Calculated properties

* Al$_{2}$BGa$_{2}$P$_{5}$ (R3m), R3m site ordering, fraction of unlike pairs = 29%: DFT-r2SCAN E$_{rel}$ (reference: R3m ordering, 43% unlike pairs) 1.869 meV/atom
* Ta2Nb2SiC2 (R3m), R3m order with 14% unlike pairs: PET-MAD-S 1.6 (machine-learned potential) E$_{rel}$ (reference: R3m ordering, 43% unlike pairs) -0.665 meV/atom